Simulation summary

DFT-r2SCAN predicts that TaNbW in Cmcm has an interband ε2 (0.5 eV) of 42, an interband ε2 (0.75 eV) of 34, an interband ε2 (1 eV) of 36, an interband ε2 (1.25 eV) of 21, an interband ε2 (1.5 eV) of 18 and an interband ε2 (2 eV) of 21.
r2SCAN shifted to the HSE06 gap predicts that Cu2YLaO2S2 in P4mm, no. 99 has a calculated onset above band gap of 0.07 eV, an onset of direct absorption at 10 per μm of 3.60 eV, a direct absorption at 589 nm of 0.00 per μm and an efficiency of an ideal solar cell 0.5 μm thick by direct absorption of 8.1 %.
DFT-r2SCAN predicts that ZnRh2V in Fm-3m, no. 225 has a states at the Fermi level of 0.59 per eV per atom.
DFT-r2SCAN gives In2Pt4Pd3 in C2/m, no. 12 an elastic constant (C46) of 7.4 GPa.
r2SCAN+rVV10 gives In2CdRbBr5 in I4/mcm, no. 140 a mean Bader charge (Rb) of 0.85 e, a mean Bader charge (Cd) of 0.99 e, a mean Bader charge (In) of 0.74 e and a mean Bader charge (Br) of -0.66 e.
r2SCAN+rVV10 gives C10H18FN7STe in P-1, no. 2 a mean Bader basin volume (C) of 9.2 Å³, a mean Bader basin volume (H) of 6.2 Å³, a mean Bader basin volume (N) of 16.0 Å³, a mean Bader basin volume (Te) of 29.6 Å³, a mean Bader basin volume (S) of 13.7 Å³ and a mean Bader basin volume (F) of 17.2 Å³.
DFT-r2SCAN predicts that BeNaH3 in P2_1/c, no. 14 has a hole mass (along b) of 1.1 m_e, a hole mass (at 10° from the normal to the bc plane) of 2.6 m_e and a hole mass (at 10° from c) of 10 m_e.
DFT-r2SCAN gives V5FeIr4 in P4/mmm a nearest neighbours (V–Fe) of 2.49 Å and a nearest neighbours (V–Ir) of 2.62 Å.
DFT-r2SCAN gives BeAlH5 in P21 an electrons per atom (filled shells, Al 3p) of 1.6, a band centre from the valence band top (filled shells, Al 3p) of -3.38 eV, an electrons per atom (filled shells, H 1s) of 1.2 and a band centre from the valence band top (filled shells, H 1s) of -2.85 eV.
DFT-r2SCAN predicts that Al2Mn in Pnma, no. 62 has a plasma frequency of 2.46 eV, a rms Fermi velocity of 2.99 ×10⁵ m/s, a resistivity times mean free path of 26.0 ×10⁻¹⁶ Ω m², a lowest plasma frequency of 2.22 eV, a highest plasma frequency of 2.70 eV and a resistivity times mean free path along best axis of 22.0 ×10⁻¹⁶ Ω m².
DFT-r2SCAN gives KScSe2O6 in Pnma, no. 62 a quadrupole coupling size (Sc) of 4.11 MHz and a highest NQR line (Sc) of 0.820 MHz.
DFT-r2SCAN predicts that VRuIrPt in Pmmm has an electrons per atom (filled shells, V 3d) of 3.8, a band centre from the Fermi level (filled shells, V 3d) of -2.59 eV, an electrons per atom (filled shells, Ru 4d) of 7.3, a band centre from the Fermi level (filled shells, Ru 4d) of -2.97 eV, an electrons per atom (filled shells, Ir 5d) of 7.9 and a band centre from the Fermi level (filled shells, Ir 5d) of -3.66 eV.
DFT-r2SCAN predicts that Ca7GeN6 in Pbcn, no. 60 has a bulk over shear modulus of 1.51, a longitudinal sound speed of 6.88 km/s, a transverse sound speed of 4.08 km/s, a mean sound speed of 4.52 km/s, a Debye temperature of 538 K and a minimum lattice thermal conductivity of 1.3 W/(m K).
DFT-r2SCAN gives In5La3 in Cmcm, no. 63 a mean Bader basin volume (La) of 25.8 Å³ and a mean Bader basin volume (In) of 31.9 Å³.
DFT-r2SCAN predicts that Hf4InC2Te in P-6m2 has an electrons per atom (filled shells, Hf 5d) of 3.0, an electrons per atom (filled shells, In 5s) of 1.2, a band centre from the Fermi level (filled shells, In 5s) of -5.45 eV, an electrons per atom (filled shells, In 5p) of 2.2, a band centre from the Fermi level (filled shells, In 5p) of -2.47 eV and an electrons per atom (filled shells, C 2p) of 3.3.
DFT-r2SCAN gives Ir4LaB4 in P4_2/n, no. 86 a permittivity at 633 nm (ε1) of 12 and a permittivity at 633 nm (ε2) of 19.